Calculated properties

Within HSE06 ΔSCF on r2SCAN geometries, a Zn atom (with a share of the trapped electrons; neighbours O at 1.93 and 2.00 Å; nearest metal Zn at 2.55 Å; 1.6 Å from the defect) at an O vacancy holding one H (charge -1; as H on metal; the missing O was bonded to 4 Zn; nearest metals Zn at 1.6 Å, Zn at 1.6 Å, Zn at 1.8 Å, Zn at 2.1 Å and Zn at 3.3 Å) in amorphous In-Zn oxide (In:Zn = 1:2) (remark: not checked against measurements; a learned potential made the glass; it may ionize in a larger cell; metals trap two of the electrons, and in HSE06 such forms are almost never as stable as charge +1; without the cell's charged background, about 0.2 eV higher per unit of positive charge) is found to have a Zn 2p core-level binding energy shift relative to the Zn average in the defect-free film of 0.36 eV.
A Zn atom (with a share of the trapped electrons; neighbours O at 2.03, 2.06 and 2.07 Å; nearest metal Ga at 2.56 Å; 1.42 Å from the defect) at an O vacancy (charge 0; the missing O was bonded to 1 Ga and 3 Zn; nearest metals Zn at 1.4 Å, Ga at 1.6 Å, Zn at 2.4 Å, Zn at 2.6 Å and Zn at 3.3 Å) in amorphous In-Ga-Zn oxide (In:Ga:Zn = 1:3:6) was studied in LAK ΔSCF on r2SCAN geometries (remark: not checked against measurements; a learned potential made the glass; includes a lasting rearrangement of the glass), where its Zn 2p core-level binding energy shift relative to the Zn average in the defect-free film equals 0.01 eV.
A Zn atom (with a share of the trapped electrons; neighbours O at 1.91, 1.97 and 2.06 Å; nearest metal Ga at 2.52 Å; 2.91 Å from the defect) at interstitial H (charge -1; as a hydroxyl; nearest metals Ga at 2.4 Å, In at 2.8 Å, Zn at 2.9 Å, Zn at 3.0 Å and Ga at 3.6 Å) in a-In–Ga–Zn–O with cation ratio In:Ga:Zn = 3:2:1 was studied in HSE06 ΔSCF on r2SCAN geometries (remark: not checked against measurements; a learned potential made the glass; it may ionize in a larger cell; metals trap two of the electrons, and in HSE06 such forms are almost never as stable as charge +1; includes a lasting rearrangement of the glass; without the cell's charged background, about 0.2 eV higher per unit of positive charge), where its Zn 2p core-level binding energy shift relative to the Zn average in the defect-free film equals -0.42 eV.
A Zn atom (neighbours O at 1.91, 1.93 and 2.02 Å; H at 1.71 Å; nearest metal Zn at 2.72 Å; 1.71 Å from the defect) at interstitial H (charge -1; as H on metal; nearest metals Zn at 1.7 Å, In at 1.9 Å, Zn at 2.7 Å, Zn at 2.8 Å and Zn at 3.0 Å) in a-InZnO (In:Zn = 1:5) was studied in HSE06 ΔSCF on r2SCAN geometries (remark: not checked against measurements; a learned potential made the glass; usually not the lowest form at this charge; includes a lasting rearrangement of the glass; without the cell's charged background, about 0.2 eV higher per unit of positive charge), where its Zn 2p core-level binding energy shift relative to the Zn average in the defect-free film equals 0.12 eV.
A Zn atom (with a share of the trapped electrons; neighbours O at 1.98, 2.04 and 2.14 Å; nearest metal Ga at 2.43 Å; 1.54 Å from the defect) at an O vacancy holding one H (charge -1; as H on metal; the missing O was bonded to 1 Ga and 2 Zn; nearest metals Zn at 1.5 Å, Ga at 1.6 Å, Zn at 1.9 Å, Ga at 3.2 Å and Zn at 3.2 Å) in a-GaZnO (Ga:Zn = 1:2) was studied in HSE06 ΔSCF on r2SCAN geometries (remark: not checked against measurements; a learned potential made the glass; metals trap two of the electrons, and in HSE06 such forms are almost never as stable as charge +1; without the cell's charged background, about 0.2 eV higher per unit of positive charge), where its Zn 2p core-level binding energy shift relative to the Zn average in the defect-free film equals -0.38 eV.
A Zn atom (neighbours O at 2.00, 2.03, 2.07, 2.08 and 2.08 Å; nearest metal Zn at 2.95 Å; 2.66 Å from the defect) at interstitial H (charge +1; as a hydroxyl; nearest metals Zn at 2.4 Å, Zn at 2.5 Å, Zn at 2.7 Å, Zn at 2.8 Å and Ga at 3.1 Å) in a-In–Ga–Zn–O with cation ratio In:Ga:Zn = 3:1:2 was studied in HSE06 ΔSCF on r2SCAN geometries (remark: not checked against measurements; a learned potential made the glass; without the cell's charged background, about 0.2 eV higher per unit of positive charge), where its Zn 2p core-level binding energy shift relative to the Zn average in the defect-free film equals -0.07 eV.
Within r2SCAN ΔSCF, a Zn atom (neighbours O at 1.95, 2.03 and 2.09 Å; H at 1.53 Å; nearest metal Zn at 2.96 Å; 1.53 Å from the defect) at an O vacancy with one H 4.2 Å away (charge -1; as H on metal; the missing O was bonded to 2 In and 1 Zn; the metals nearest to the vacant site are In at 1.6 Å, In at 1.8 Å, Zn at 2.2 Å, Zn at 2.6 Å and In at 3.4 Å) in InGaZnO$_{4}$ in a low-density amorphous state at 5.24 g/cm³ (remark: not checked against measurements; a learned potential made the glass; metals trap two of the electrons, and in HSE06 such forms are almost never as stable as charge +1; without the cell's charged background, about 0.2 eV higher per unit of positive charge) is found to have a Zn 2p core-level binding energy shift relative to the Zn average in the defect-free film of 0.18 eV.
A Zn atom (neighbours O at 1.90, 1.92 and 2.01 Å; H at 1.66 Å; nearest metal Zn at 2.98 Å; 1.66 Å from the defect) at an O vacancy holding two H (charge +2; as one H on metal and a hydroxyl; the missing O was bonded to 3 In and 1 Zn; nearest metals Zn at 1.8 Å, In at 2.2 Å, In at 2.3 Å, In at 2.8 Å and In at 3.0 Å) in a-InZnO (In:Zn = 1:1) was studied in r2SCAN ΔSCF (remark: not checked against measurements; a learned potential made the glass; without the cell's charged background, about 0.2 eV higher per unit of positive charge), where its Zn 2p core-level binding energy shift relative to the Zn average in the defect-free film equals 0.92 eV.
A Zn atom (neighbours O at 1.87, 1.92 and 1.93 Å; nearest metal Ga at 3.01 Å; 2.61 Å from the defect) at an O vacancy (charge +2; the missing O was bonded to 2 Ga and 1 Zn; nearest metals Zn at 2.6 Å, Zn at 3.0 Å, Ga at 3.1 Å, Ga at 3.2 Å and Ga at 3.6 Å) in a-GaZnO (Ga:Zn = 2:1) was studied in r2SCAN ΔSCF (remark: not checked against measurements; a learned potential made the glass; without the cell's charged background, about 0.2 eV higher per unit of positive charge), where its Zn 2p core-level binding energy shift relative to the Zn average in the defect-free film equals 1.02 eV.
Within HSE06 ΔSCF on r2SCAN geometries, a Zn atom (neighbours O at 1.92, 1.93, 2.00 and 2.08 Å; nearest metal Zn at 2.96 Å; 2.37 Å from the defect) at interstitial H (charge +1; as a hydroxyl; nearest metals Zn at 2.4 Å, Ga at 2.4 Å, Zn at 2.6 Å, In at 2.7 Å and Ga at 2.8 Å) in a-In–Ga–Zn–O with cation ratio In:Ga:Zn = 1:1:4 (remark: not checked against measurements; a learned potential made the glass; includes a lasting rearrangement of the glass; without the cell's charged background, about 0.2 eV higher per unit of positive charge) is found to have a Zn 2p core-level binding energy shift relative to the Zn average in the defect-free film of 0.62 eV.
The nearest metal to an H on metal at an O vacancy holding one H (charge -1; with two electrons trapped on metals) in amorphous In-Ga-Zn oxide (In:Ga:Zn = 2:1:3) was studied in r2SCAN ΔSCF (remark: not checked against measurements; a learned potential made the glass; without the cell's charged background, about 0.2 eV higher per unit of positive charge; most sites may ionize in a larger cell; some sites aren't minima in HSE06; some sites include a lasting rearrangement of the glass; most sites are probably less stable than at charge +1), where its ΔBE(Zn 2p) vs. the defect-free film's Zn mean, avg. of the 3 sites bonded to 4 O + 1 H equals -0.03 eV.
Within HSE06 ΔSCF on r2SCAN geometries, a Zn atom (neighbours O at 1.88, 1.93 and 1.94 Å; nearest metal Zn at 3.01 Å; 2.13 Å from the defect) at an O vacancy (charge +2; the missing O was bonded to 4 Zn; nearest metals Zn at 1.8 Å, Zn at 1.9 Å, Zn at 2.0 Å, Zn at 2.1 Å and Zn at 3.0 Å) in amorphous In-Zn oxide (In:Zn = 1:3) (remark: not checked against measurements; a learned potential made the glass; without the cell's charged background, about 0.2 eV higher per unit of positive charge) is found to have a Zn 2p core-level binding energy shift relative to the Zn average in the defect-free film of 0.96 eV.
A Zn atom (bonded to 4 O at 1.90 to 2.12 Å; 2.1 Å from the defect's centre; 5.5 Å into the amorphous In3GaZn2O8 from the interface) at an O vacancy (charge +2; 4.0 Å into the amorphous In3GaZn2O8 from the interface) in a stack of amorphous HfO$_{2}$/amorphous In$_{3}$GaZn$_{2}$O$_{8}$ heterostructure was studied in r2SCAN ΔSCF on HSE06 geometries (remark: atoms' shifts narrowly missed their lab check; one small model of the interface; atoms move off their sites; the defect has rebonded away from its first site), where its Zn 2p binding energy shift with respect to the same atom without the defect equals 0.80 eV.
A Zn atom (neighbours O at 1.98, 1.98, 2.00 and 2.04 Å; nearest metal In at 3.10 Å; 2.34 Å from the defect) at interstitial H (charge +1; as a hydroxyl; nearest metals Zn at 2.3 Å, Zn at 2.3 Å, In at 2.5 Å, In at 2.6 Å and In at 2.7 Å) in a-InZnO (In:Zn = 5:1) was studied in LAK ΔSCF on r2SCAN geometries (remark: not checked against measurements; a learned potential made the glass; without the cell's charged background, about 0.2 eV higher per unit of positive charge), where its Zn 2p core-level binding energy shift relative to the Zn average in the defect-free film equals 0.49 eV.
A Zn atom (with a share of the trapped electrons; neighbours O at 2.03, 2.04 and 2.08 Å; nearest metal Ga at 2.48 Å; 2.61 Å from the defect) at interstitial H (charge -1; as a hydroxyl; nearest metals Zn at 2.4 Å, Zn at 2.5 Å, Zn at 2.5 Å, Zn at 2.6 Å and Ga at 2.8 Å) in a-GaZnO (Ga:Zn = 1:5) was studied in r2SCAN ΔSCF (remark: not checked against measurements; a learned potential made the glass; metals trap two of the electrons, and in HSE06 such forms are almost never as stable as charge +1; includes a lasting rearrangement of the glass; without the cell's charged background, about 0.2 eV higher per unit of positive charge), where its Zn 2p core-level binding energy shift relative to the Zn average in the defect-free film equals 0.21 eV.
Within HSE06 ΔSCF on r2SCAN geometries, a Zn atom (with a share of the trapped electrons; neighbours O at 1.89, 1.96 and 2.49 Å; nearest metal Ga at 2.40 Å; 1.46 Å from the defect) at an O vacancy (charge 0; the missing O was bonded to 1 Ga and 2 Zn; nearest metals Zn at 1.5 Å, Ga at 1.7 Å, Zn at 1.9 Å, Ga at 3.2 Å and In at 3.6 Å) in a-In–Ga–Zn–O with cation ratio In:Ga:Zn = 1:4:1 (remark: not checked against measurements; a learned potential made the glass; includes a lasting rearrangement of the glass) is found to have a Zn 2p core-level binding energy shift relative to the Zn average in the defect-free film of 0.49 eV.
The Zn$_{Al}$–S$_{N}$ pair in aluminium nitride (charge 0, atom: Zn with 3 N at 1.97 to 1.98 Å and 1 S at 2.25 Å, part of the defect) was studied in PBEsol ΔSCF on r2SCAN geometries (remark: such values missed their lab check, which had only other elements), where its Zn 2p core-level binding energy shift relative to substitutional Zn on the Al site in charge state -1 equals 0.86 eV.
A Zn atom (with a share of the trapped electrons; neighbours O at 1.90, 2.03 and 2.11 Å; nearest metal Ga at 2.43 Å; 2.58 Å from the defect) at an O vacancy holding one H (charge -1; as H on metal; the missing O was bonded to 1 Ga and 3 Zn; nearest metals Zn at 1.7 Å, Zn at 1.9 Å, Ga at 2.2 Å, Zn at 2.6 Å and Ga at 3.2 Å) in a-GaZnO (Ga:Zn = 1:1) was studied in HSE06 ΔSCF on r2SCAN geometries (remark: not checked against measurements; a learned potential made the glass; metals trap two of the electrons; without the cell's charged background, about 0.2 eV higher per unit of positive charge), where its Zn 2p core-level binding energy shift relative to the Zn average in the defect-free film equals -0.03 eV.
A Zn atom (neighbours O at 1.95, 2.04, 2.05, 2.11 and 2.45 Å; H at 1.97 Å; nearest metal Zn at 2.72 Å; 1.97 Å from the defect) at interstitial H (charge -1; as H on metal; nearest metals Zn at 2.0 Å, In at 2.0 Å, Zn at 2.0 Å, Zn at 2.3 Å and Zn at 3.1 Å) in amorphous In-Zn oxide (In:Zn = 2:1) was studied in r2SCAN ΔSCF (remark: not checked against measurements; a learned potential made the glass; it may ionize in a larger cell; usually not the lowest form at this charge; without the cell's charged background, about 0.2 eV higher per unit of positive charge), where its Zn 2p core-level binding energy shift relative to the Zn average in the defect-free film equals -0.24 eV.
Within r2SCAN ΔSCF, a Zn atom (neighbours O at 2.00, 2.01, 2.05, 2.16 and 2.17 Å; nearest metal Zn at 2.85 Å) in amorphous In-Ga-Zn oxide (In:Ga:Zn = 5:1:6) (defect-free, quenched sample 5) (remark: not checked against measurements; a learned potential made the glass) is found to have a Zn 2p core-level binding energy shift relative to the Zn average in the defect-free film of -0.25 eV.
Within HSE06 ΔSCF on r2SCAN geometries, a metal with a share of the trapped electrons at interstitial H (charge -1; with two electrons trapped on metals) in a-In–Ga–Zn–O with cation ratio In:Ga:Zn = 1:2:1 (remark: not checked against measurements; a learned potential made the glass; without the cell's charged background, about 0.2 eV higher per unit of positive charge; some sites may ionize in a larger cell; some sites include a lasting rearrangement of the glass; most sites are probably less stable than at charge +1) is found to have a mean Zn 2p core-level binding-energy shift over 10 Zn sites (relative to the Zn mean in the defect-free film) of -0.29 eV, a minimum Zn 2p core-level binding-energy shift over 10 Zn sites (relative to the Zn mean in the defect-free film) of -0.72 eV and a Zn 2p binding energy minus its mean over Zn atoms in the defect-free film, highest of 10 sites where the atom in question is Zn of 0.15 eV.
The Zn$_{Al}$–F$_{O}$ pair in α-aluminum(III) oxide (space group R$\bar{3}$c, No. 167) (charge -2, atom: Zn with 3 O at 1.98 to 2.53 Å and 1 F at 2.17 Å, part of the defect) was studied in r2SCAN ΔSCF (remark: such values missed their lab check, which had only other elements), where its Zn 2p core-level binding energy shift relative to substitutional Zn on the Al site in charge state -1 equals -0.44 eV, its Zn 2p initial-state CLS vs. Zn_Al (q = -1) equals 0.40 eV and its final-state component of the Zn 2p CLS (vs. Zn_Al with q = -1) equals -0.84 eV.
Within HSE06 ΔSCF, a Zn atom (bonded to 4 O at 1.90 to 2.09 Å; 3.2 Å from the defect's centre; 1.8 Å into the amorphous InGaZnO4 from the interface) at an O vacancy with added F (charge +1; 4.0 Å into the amorphous InGaZnO4 from the interface) in a stack of model 2 of an amorphous SiO$_{2}$ film on amorphous InGaZnO$_{4}$ (remark: atoms' shifts narrowly missed their lab check; one small model of the interface; includes a wider rearrangement of the stack; atoms move off their sites) is found to have a Zn 2p binding energy shift with respect to the same atom without the defect of -0.05 eV.
A Zn atom (bonded to 3 O at 1.97 to 2.19 Å and 1 Ga at 2.39 Å; 1.9 Å from the defect's centre; 0.2 Å into the amorphous InGa3Zn2O8 from the interface) at an O vacancy (charge 0; 0.2 Å into the amorphous InGa3Zn2O8 from the interface) in a stack of amorphous Al$_{2}$O$_{3}$/amorphous InGa$_{3}$Zn$_{2}$O$_{8}$ heterostructure was studied in PBEsol ΔSCF on HSE06 geometries (remark: atoms' shifts narrowly missed their lab check; one small model of the interface), where its Zn 2p core-level shift with respect to the mean binding energy in the interior of a-InGa$_{3}$Zn$_{2}$O$_{8}$ without the defect equals 0.42 eV, its initial-state contribution to the Zn 2p core-level shift relative to the mean line position inside defect-free amorphous InGa$_{3}$Zn$_{2}$O$_{8}$ equals 0.87 eV and its Zn 2p binding energy shift arising from final-state effects, relative to the average line inside the amorphous InGa$_{3}$Zn$_{2}$O$_{8}$ in the absence of the defect equals -0.45 eV.